## aminated monoclinic HfO2(001), with 3.8 bridging NH2 and 3.8 bridging OH per nm², then modified (NH2 replaced by Br: 0.9 per nm²), recoil ejection of Br from the surface, 1.06 nm² slab at 0 K, Br launched along the outward normal from 0.19 Å below the top atom, 1 bond to substrate Hf
r2SCAN molecular dynamics results
remark: not checked against measurements; it probably comes clear as an ion, and the cost of making it neutral is counted; from the kinematics of one elastic head-on hit from behind, so not a sputtering threshold
minimum He ion energy needed to transfer the threshold recoil energy: 32.0 eV
minimum Ne ion energy needed to transfer the threshold recoil energy: 9.04 eV
minimum Ar ion energy needed to transfer the threshold recoil energy: 6.55 eV
minimum Kr ion energy needed to transfer the threshold recoil energy: 5.82 eV
minimum Xe ion energy needed to transfer the threshold recoil energy: 6.19 eV
threshold electron energy for knock-on ejection: 180 keV

## initially clean Cu(111) with 18.2 Cl atoms added per nm², recoil ejection of Cl from the surface, 0.66 nm² slab at 0 K, outermost Cl launched along the outward normal, 2 bonds to substrate Cu
r2SCAN molecular dynamics results
remark: this method missed its lab check on differences between elements' cohesive energies; may be off, as the trajectory didn't conserve energy well; from the kinematics of one elastic head-on hit from behind, so not a sputtering threshold
minimum He ion energy needed to transfer the threshold recoil energy: 11.7 eV
minimum Ne ion energy needed to transfer the threshold recoil energy: 4.61 eV
minimum Ar ion energy needed to transfer the threshold recoil energy: 4.27 eV
minimum Kr ion energy needed to transfer the threshold recoil energy: 5.10 eV
minimum Xe ion energy needed to transfer the threshold recoil energy: 6.36 eV
threshold electron energy for knock-on ejection: 64.7 keV

## initially clean Ge(100)-p(2×2) (asymmetric dimers) with 3.1 HCl/nm² added, recoil ejection of H from the surface, 1.28 nm² slab at 0 K, H launched along the outward normal from 0.52 Å below the top atom, 1 bond to substrate Ge
r2SCAN molecular dynamics results
remark: this method missed its lab check on differences between elements' cohesive energies; from the kinematics of one elastic head-on hit from behind, so not a sputtering threshold
minimum He ion energy needed to transfer the threshold recoil energy: 5.04 eV
minimum Ne ion energy needed to transfer the threshold recoil energy: 17.9 eV
minimum Ar ion energy needed to transfer the threshold recoil energy: 33.7 eV
minimum Kr ion energy needed to transfer the threshold recoil energy: 68.9 eV
minimum Xe ion energy needed to transfer the threshold recoil energy: 107 eV
threshold electron energy for knock-on ejection: 1.49 keV

## initially bare cubic TaN(100), then modified (added F: 1.3 per nm²), recoil ejection of F from the surface, primary knock-on atom F in the topmost position, 1 F–Ta bond to the slab, directed along the normal toward vacuum, 0.77 nm² cell, 0 K
r2SCAN molecular dynamics results
remark: not checked against measurements; the fragment may still share charge with the slab where its flight was stopped; from the kinematics of one elastic head-on hit from behind, so not a sputtering threshold
minimum He ion energy needed to transfer the threshold recoil energy: 10.6 eV
minimum Ne ion energy needed to transfer the threshold recoil energy: 6.12 eV
minimum Ar ion energy needed to transfer the threshold recoil energy: 7.00 eV
minimum Kr ion energy needed to transfer the threshold recoil energy: 10.1 eV
minimum Xe ion energy needed to transfer the threshold recoil energy: 13.8 eV
threshold electron energy for knock-on ejection: 50.4 keV

## initially bare Mo(100), then modified (added N: 7.6 per nm²), recoil ejection of Mo from the surface, kick along the outward normal to the Mo atom, which has 9 Mo-Mo and 4 Mo-N bonds to the surface and lies 0.35 Å below the highest atom, 0.79 nm² cell at 0 K
r2SCAN molecular dynamics results
remark: this method missed its lab check on differences between elements' cohesive energies; from the kinematics of one elastic head-on hit from behind, so not a sputtering threshold
minimum He ion energy needed to transfer the threshold recoil energy: 49.7 eV
minimum Ne ion energy needed to transfer the threshold recoil energy: 13.3 eV
minimum Ar ion energy needed to transfer the threshold recoil energy: 9.21 eV
minimum Kr ion energy needed to transfer the threshold recoil energy: 7.68 eV
minimum Xe ion energy needed to transfer the threshold recoil energy: 7.84 eV
threshold electron energy for knock-on ejection: 265 keV

## H-terminated Si0.5Ge0.5(100)-(2×1) (one H per dimer atom) after addition of 2.4 HF per nm², recoil ejection of F from the surface, primary knock-on atom F in the topmost position, 1 F–Si bond to the slab, directed along the normal toward vacuum, 1.22 nm² cell, 0 K
r2SCAN molecular dynamics results
remark: not checked against measurements; may be off, as the trajectory didn't conserve energy well; from the kinematics of one elastic head-on hit from behind, so not a sputtering threshold
minimum He ion energy needed to transfer the threshold recoil energy: 9.26 eV
minimum Ne ion energy needed to transfer the threshold recoil energy: 5.33 eV
minimum Ar ion energy needed to transfer the threshold recoil energy: 6.10 eV
minimum Kr ion energy needed to transfer the threshold recoil energy: 8.84 eV
minimum Xe ion energy needed to transfer the threshold recoil energy: 12.1 eV
threshold electron energy for knock-on ejection: 44.2 keV

## Si(111), with one H on each top Si atom, then modified (added HCl: 0.9 per nm²), recoil ejection of H from the surface, kick along the outward normal to the H atom, which has 1 H-Si bond to the surface and is outermost, 1.15 nm² cell at 0 K
r2SCAN molecular dynamics results
remark: this method missed its lab check on differences between elements' cohesive energies; from the kinematics of one elastic head-on hit from behind, so not a sputtering threshold
minimum He ion energy needed to transfer the threshold recoil energy: 5.44 eV
minimum Ne ion energy needed to transfer the threshold recoil energy: 19.3 eV
minimum Ar ion energy needed to transfer the threshold recoil energy: 36.4 eV
minimum Kr ion energy needed to transfer the threshold recoil energy: 74.5 eV
minimum Xe ion energy needed to transfer the threshold recoil energy: 116 eV
threshold electron energy for knock-on ejection: 1.61 keV